amorphous gallium zinc oxide with an atomic Ga:Zn ratio of 1:2, Zn atom (neighbours O at 1.91, 1.98, 2.00 and 2.04 Å; nearest metal Zn at 2.73 Å; 3.41 Å from the defect) at interstitial H (charge 0; as H on metal; nearest metals Zn at 1.7 Å, Ga at 1.9 Å, Ga at 2.7 Å, Zn at 2.9 Å and Ga at 2.9 Å)
functional: HSE06 on r²SCAN geometries
remark: a learned potential made the glass; the structure isn't a minimum in HSE06; the isotropic part lacks core polarization; this form is never the stable one in HSE06
Fermi contact term a_iso for ⁶⁷Zn: -5.5 MHz
smallest-magnitude ⁶⁷Zn A-tensor principal component: -4.8 MHz
zinc-67 principal hyperfine parameter A of intermediate magnitude: -5.6 MHz
largest-magnitude principal component of the zinc-67 hyperfine interaction: -6.2 MHz

amorphous indium zinc oxide with an atomic In:Zn ratio of 1:5, Zn atom (neighbours O at 1.89, 1.94 and 1.97 Å; nearest metal Zn at 3.00 Å; 2.28 Å from the defect) at an O vacancy (charge +1; the missing O was bonded to 1 In and 3 Zn; nearest metals Zn at 2.0 Å, In at 2.0 Å, Zn at 2.3 Å, Zn at 2.4 Å and Zn at 3.6 Å)
functional: DFT-r2SCAN
remark: not checked against measurements; a learned potential made the glass; the isotropic part lacks core polarization; this form is never the stable one in HSE06
Fermi contact term a_iso for ⁶⁷Zn: 23.8 MHz
smallest-magnitude ⁶⁷Zn A-tensor principal component: 20.8 MHz
zinc-67 principal hyperfine parameter A of intermediate magnitude: 21.7 MHz
largest-magnitude principal component of the zinc-67 hyperfine interaction: 28.9 MHz

low-density a-InGaZnO4 (ρ = 5.24 g/cm³), Zn atom (neighbours O at 1.98, 1.98, 2.01 and 2.09 Å; nearest metal Zn at 2.80 Å; 4.44 Å from the defect) at interstitial H (charge 0; as H on metal; nearest metals Zn at 1.7 Å, In at 2.2 Å, Zn at 2.5 Å, Ga at 2.8 Å and In at 3.1 Å)
functional: LAK on r²SCAN geometries
remark: a learned potential made the glass; the structure isn't a minimum in HSE06; the isotropic part lacks core polarization; this form is never the stable one in HSE06
Fermi contact term a_iso for ⁶⁷Zn: -3.9 MHz
smallest-magnitude ⁶⁷Zn A-tensor principal component: -0.6 MHz
zinc-67 principal hyperfine parameter A of intermediate magnitude: -5.1 MHz
largest-magnitude principal component of the zinc-67 hyperfine interaction: -5.9 MHz

amorphous gallium zinc oxide with an atomic Ga:Zn ratio of 1:5, Zn atom (neighbours O at 1.87, 1.95, 1.96 and 2.01 Å; nearest metal Zn at 2.88 Å; 2.41 Å from the defect) at an O vacancy (charge +1; the missing O was bonded to 4 Zn; nearest metals Zn at 1.8 Å, Zn at 1.9 Å, Zn at 2.4 Å, Zn at 3.0 Å and Zn at 3.1 Å)
functional: HSE06 on r²SCAN geometries
remark: not checked against measurements; a learned potential made the glass; the isotropic part lacks core polarization; this form is never the stable one in HSE06
Fermi contact term a_iso for ⁶⁷Zn: -6.0 MHz
smallest-magnitude ⁶⁷Zn A-tensor principal component: -5.1 MHz
zinc-67 principal hyperfine parameter A of intermediate magnitude: -5.9 MHz
largest-magnitude principal component of the zinc-67 hyperfine interaction: -6.9 MHz

amorphous gallium zinc oxide with an atomic Ga:Zn ratio of 1:1, Zn atom (neighbours O at 1.91 and 1.92 Å; nearest metal Ga at 2.66 Å; 2.25 Å from the defect) with the most spin in its sphere at an O vacancy holding one H (charge 0; as H on metal; the missing O was bonded to 2 Ga and 2 Zn; nearest metals Zn at 1.9 Å, Ga at 2.1 Å, Ga at 2.1 Å, Zn at 2.3 Å and Zn at 3.2 Å)
functional: DFT-r2SCAN
remark: not checked against measurements; a learned potential made the glass; the isotropic part lacks core polarization; this form is never the stable one in HSE06
Fermi contact term a_iso for ⁶⁷Zn: 424 MHz
smallest-magnitude ⁶⁷Zn A-tensor principal component: 410 MHz
zinc-67 principal hyperfine parameter A of intermediate magnitude: 415 MHz
largest-magnitude principal component of the zinc-67 hyperfine interaction: 447 MHz

a-InGaZnO (In:Ga:Zn = 1:3:6), Zn atom (neighbours O at 1.89, 1.95, 1.97 and 1.99 Å; nearest metal In at 2.88 Å; 6.0 Å from the defect) at an O vacancy holding one H (charge 0; as H on metal; the missing O was bonded to 1 Ga and 3 Zn; nearest metals Zn at 1.5 Å, Ga at 2.1 Å, Zn at 2.6 Å, Zn at 3.1 Å and Ga at 3.2 Å)
functional: LAK on r²SCAN geometries
remark: not checked against measurements; a learned potential made the glass; the isotropic part lacks core polarization; this form is never the stable one in HSE06
Fermi contact term a_iso for ⁶⁷Zn: 9.8 MHz
smallest-magnitude ⁶⁷Zn A-tensor principal component: 8.9 MHz
zinc-67 principal hyperfine parameter A of intermediate magnitude: 9.2 MHz
largest-magnitude principal component of the zinc-67 hyperfine interaction: 11.4 MHz

amorphous gallium zinc oxide with an atomic Ga:Zn ratio of 2:1, Zn atom (neighbours O at 1.82 and 1.97 Å; nearest metal Ga at 2.58 Å; 1.52 Å from the defect) with the most spin in its sphere at an O vacancy (charge +1; the missing O was bonded to 1 Ga and 2 Zn; nearest metals Zn at 1.5 Å, Ga at 2.0 Å, Zn at 2.8 Å, Ga at 3.0 Å and Zn at 3.1 Å)
functional: DFT-r2SCAN
remark: not checked against measurements; a learned potential made the glass; the isotropic part lacks core polarization; this form is never the stable one in HSE06
Fermi contact term a_iso for ⁶⁷Zn: 381 MHz
smallest-magnitude ⁶⁷Zn A-tensor principal component: 366 MHz
zinc-67 principal hyperfine parameter A of intermediate magnitude: 375 MHz
largest-magnitude principal component of the zinc-67 hyperfine interaction: 404 MHz

a-InGaZnO (In:Ga:Zn = 1:1:4), Zn atom (neighbours O at 1.90, 1.91 and 1.98 Å; nearest metal Zn at 2.86 Å; 2.0 Å from the defect) at an O vacancy (charge +1; the missing O was bonded to 4 Zn; nearest metals Zn at 1.8 Å, Zn at 1.9 Å, Zn at 2.0 Å, Zn at 2.3 Å and Ga at 3.5 Å)
functional: LAK on r²SCAN geometries
remark: not checked against measurements; a learned potential made the glass; the isotropic part lacks core polarization; this form is never the stable one in HSE06
Fermi contact term a_iso for ⁶⁷Zn: 17.3 MHz
smallest-magnitude ⁶⁷Zn A-tensor principal component: 10.0 MHz
zinc-67 principal hyperfine parameter A of intermediate magnitude: 11.8 MHz
largest-magnitude principal component of the zinc-67 hyperfine interaction: 30.1 MHz

a-InGaZnO (In:Ga:Zn = 5:1:6), Zn atom (neighbours O at 1.87, 1.88 and 1.92 Å; nearest metal Zn at 3.03 Å; 2.02 Å from the defect) at an O vacancy (charge +1; the missing O was bonded to 1 In, 1 Ga and 2 Zn; nearest metals Ga at 1.7 Å, Zn at 1.8 Å, Zn at 2.0 Å, In at 2.6 Å and Zn at 3.3 Å)
functional: DFT-r2SCAN
remark: not checked against measurements; a learned potential made the glass; the isotropic part lacks core polarization; this form is never the stable one in HSE06
Fermi contact term a_iso for ⁶⁷Zn: 10.7 MHz
smallest-magnitude ⁶⁷Zn A-tensor principal component: 6.4 MHz
zinc-67 principal hyperfine parameter A of intermediate magnitude: 7.6 MHz
largest-magnitude principal component of the zinc-67 hyperfine interaction: 18.2 MHz

a-InGaZnO (In:Ga:Zn = 1:1:2), Zn atom (neighbours O at 1.95, 1.99, 2.06 and 2.12 Å; nearest metal Zn at 2.86 Å; 2.29 Å from the defect) at interstitial H (charge 0; as H on metal; nearest metals Zn at 1.7 Å, Zn at 2.3 Å, In at 2.7 Å, Ga at 2.7 Å and Zn at 3.0 Å)
functional: HSE06 on r²SCAN geometries
remark: a learned potential made the glass; the isotropic part lacks core polarization; this form is never the stable one in HSE06
Fermi contact term a_iso for ⁶⁷Zn: -18.0 MHz
smallest-magnitude ⁶⁷Zn A-tensor principal component: -16.8 MHz
zinc-67 principal hyperfine parameter A of intermediate magnitude: -18.4 MHz
largest-magnitude principal component of the zinc-67 hyperfine interaction: -18.7 MHz